Task: estimate the PET-OMAD-S (machine-learned potential) result for the Ruddlesden-Popper RuBa2O4 (001) surface (20.0-Å-thick slab).
Answer: surface formation energy 0.4 J m-2

Task: estimate the GGA-PBE result for a neutral S vacancy defect (site 1 of 3) in a sheet of ZrHf2SeS5 (36-site supercell) (remark: doubtful).
Answer: workfunction 5.1 eV

Task: estimate the PET-OMat-S+D3(BJ) (machine-learned potential) result for a neutral Hf vacancy defect in HfCl4 (hafnium(IV) chloride) (P-1) (30-site supercell, μ_Cl at the Cl-rich limit).
Answer: formation energy E_f -0.2 eV

Task: estimate the GGA-PBEsol result for the B1 rubidium fluoride (001) surface (11.5-Å-thick slab).
Answer: electron affinity χ 0.7 eV

Q: What does GGA-PBEsol give for the Sn2Sb2SeTe4 (010) surface (Cm) (12.2-Å-thick slab)?
A: The IP is 4.4 eV.

Q: What does SevenNet-l3i5 (machine-learned potential) give for a neutral Zr vacancy defect in ZrSeTe (P3m1) (27-atom supercell, elemental reference states) (remark: doubtful: it includes the strain energy of another functional's geometry)?
A: The formation energy E_f is 4.4 eV.

Q: What does rev-vdW-DF2 give for an ultrathin sheet of PbI2 (lead diiodide) (Cmce) (4L)?
A: The avg. NN distance rNN is 3.245 Å, the thickness d from the bottommost to the topmost atom is 25.52 Å and the average interlayer distance d is 7.236 Å.

Q: What does optB86b-vdW give for the PtZrSi2 (010) surface (Pmn21) (11.5-Å-thick slab)?
A: The density of states within about 0.2 eV of the Fermi energy is 0.473 states/eV per atom.

Q: What does GGA-PBE give for ordered Ga0.5Al0.5N (R3m)?
A: The computed min. direct gap is 2.523 eV.

Task: estimate the GGA-PBEsol result for Al2LaGe2 (P-3m1).
Answer: density of states within about 0.2 eV of the Fermi energy 0.370 states/eV per atom

Task: estimate the GGA-PBE result for the (110) surface of RuCoZnGe (F-43m) (6.2 Å film).
Answer: density of states within about 0.2 eV of the Fermi energy 0.997 states/eV per atom

Q: What does GGA-PBE give for ordered In0.6Al0.4As0.4Sb0.6 (Imm2)?
A: The average volume per atom is 31 Å3/atom.